Calculated properties

Task: estimate the HSE06 result for the Cl–P complex (Cl_{C}–P_{Si}) in 4H-carborundum.
Answer: transition level above valence band (+3/+2) 0.78 eV, transition level below conduction band (+3/+2) 2.36 eV, transition level above valence band (+2/+1) 2.29 eV, transition level below conduction band (+2/+1) 0.85 eV, transition level above valence band (+1/0) 2.55 eV and transition level below conduction band (+1/0) 0.59 eV

Q: What does r2SCAN+U give for Ti₂VO₆ (101) [P4₂/mnm] (outermost layer half a layer of V, subsurface O)?
A: The surface energy is 1.1 J/m².

Q: What does r2SCAN give for a (001) slab of LaCuOSe (lanthanum copper oxyselenide) [P4/nmm] (outermost layer half a layer of Cu, subsurface Se)?
A: The outer atoms move out from slab middle (Cu) is -0.71 Å.

Q: What does HSE06 give for the (20-1) surface of Ag2PbO2 [C2/c] (ending in half a plane of PbO2 over 2 Ag, PbO2 and 2 Ag, from the bulk band edges)?
A: The electron affinity is 4.1 eV.

Task: estimate the r2SCAN with HSE06 band edges result for Y replacing In (Y_{In}) in bixbyite indium sesquioxide [Ia3̄] (defect on 24d at 0.28, 0, 0.25, under the growth conditions where it forms most easily) (remark: further charges may be stable).
Answer: formation energy with Fermi level at valence band top (charge 0) 0.25 eV

Task: estimate the r2SCAN with HSE06 band edges result for Sb replacing Sn (Sb_{Sn}) in Ca₂TiSnSi₂O₁₀ [P1̄].
Answer: emission width at 300 K (hole capture at charge 0) 0.71 eV

Q: What does r2SCAN give for Ta₉NbO₂₅ (211) [I4̄] (outermost layer O, subsurface O, TaO₂ and TaO₂ and, on the other side, outermost layer O, subsurface O, TaO₂ and TaO)?
A: The mean surface energy is 1.36 J/m² and the mean tensile surface stress averaged over directions is 1.2 N/m.

Q: What does HSE06 give for SrCd₂As₂ (101̄2) [P3̄m1] (outermost layer As, subsurface Cd, from the bulk band edges)?
A: The ionization potential is 4.5 eV.

Task: estimate the r2SCAN+rVV10 result for BaSrMnSe₃ (101) [Pnma] (outermost layer Sr, subsurface 2 Se and BaSe).
Answer: surface energy 0.7 J/m²

Q: What does HSE06 give for the (001) surface of AlPSe4 [P-42c] (ending in 2 Se over AlP, from the bulk band edges)?
A: The electron affinity is 3.8 eV.

Task: estimate the r2SCAN result for CsNdO₂ (112̄0) [P6₃/mmc] (outermost layer CsNdO₂, subsurface CsNdO₂, from the bulk band edges) (remark: 4f levels left out).
Answer: ionization potential 3.1 eV

Task: estimate the r2SCAN+rVV10 result for the (110) surface of Sr4Bi3 [I-43d] (ending in half a plane of Sr over Bi).
Answer: tensile surface stress averaged over directions -0.9 N/m

Q: What does HSE06 give for the H interstitial (Hᵢ) in Sr₃W₂O₉ [C2/c]?
A: The transition level above valence band (+1/0) is 3.84 eV, the transition level below conduction band (+1/0) is 0.46 eV, the transition level above valence band (0/-1) is 3.98 eV and the transition level below conduction band (0/-1) is 0.32 eV.

Q: What does HSE06 give for interstitial Au (Auᵢ) diffusion in Ge (germanium) (+1 charge state)?
A: The migration barrier (in all three dimensions) is 0.15 eV.

Task: estimate the r2SCAN with HSE06 band edges result for a Ti-on-Sc antisite defect (Ti_{Sc}) in CaSc₂TiO₆ [R3] (Wyckoff site 3a, (x, y, z) = (0, 0, 0.22), atomic chemical potentials minimizing the defect formation energy) (remark: further charges may be stable).
Answer: formation energy with Fermi level in mid gap -1.65 eV

Q: What does r2SCAN+rVV10 with HSE06 band edges give for N replacing Se (N_{Se}) in BiInSe₃ [R3m] (3a site at (0, 0, 0.39))?
A: The transition level above valence band (0/-1) is 0.01 eV and the transition level below conduction band (0/-1) is 1.21 eV.